DFT results

amorphous In-Zn oxide (In:Zn = 1:3), O atom (bonded to 4 Zn at 1.93 to 2.03 Å), defect-free, quenched sample 3
functional: HSE06 on r2SCAN geometries
remark: such values missed their lab check; a learned potential made the glass
oxygen-17 quadrupolar coupling C_Q: 2.71 MHz

a-In–Ga–Zn–O with cation ratio In:Ga:Zn = 3:2:1, In atom (bonded to 5 O; 3.94 Å from the defect) at interstitial H (charge +1; as a hydroxyl; nearest metals Zn at 2.4 Å, Ga at 2.5 Å, In at 2.6 Å, In at 2.9 Å and Ga at 3.0 Å)
functional: r2SCAN meta-GGA
remark: such values missed their lab check, which had only other elements; a learned potential made the glass
¹¹⁵In quadrupole coupling C_Q (eQV_zz/h): 265 MHz
quadrupole asymmetry parameter η: 0.53